LuGaAl₂S₆ in R3m, #160
functional: DFT (PBEsol)
bulk modulus K: 35 GPa

HfTi₅C₆ in P3̄m1, #164
functional: PET-OMat-S (machine-learned potential)
bulk modulus K: 240 GPa

Pd7Fe in Fm-3m
functional: MACE-MPA-0 (machine-learned potential)
bulk modulus K: 160 GPa

Ti₄MoWC₄ in Pm, #6
functional: SevenNet-l3i5 (machine-learned potential)
bulk modulus K: 217 GPa

YGeS in P4/nmm
functional: DFT (PBEsol)
bulk modulus K: 88 GPa

InGaAl₂Sb₂As₂ in Cm, #8
functional: DFT (r2SCAN)
bulk modulus K: 66 GPa

CaSnS₂ in P4/mmm, #123
functional: DFT (LDA)
bulk modulus K: 67 GPa

Rb₄SSe in P4/mmm, #123
functional: hybrid DFT (HSE06)
bulk modulus K: 16 GPa

Ta4NbBi in Amm2
functional: SevenNet-l3i5 (machine-learned potential)
remark: doubtful: it relaxed to a cell whose proportions differ from the given one's by over 8%
bulk modulus K: 169 GPa

SrMoIr in P4/nmm, #129
functional: hybrid DFT (HSE06)
bulk modulus K: 75 GPa

BaHBrCl in Pm, #6
functional: PET-OMat-S (machine-learned potential)
bulk modulus K: 26 GPa

Cr₅Ta in P6/mmm, #191
functional: DFT (r2SCAN)
bulk modulus K: 243 GPa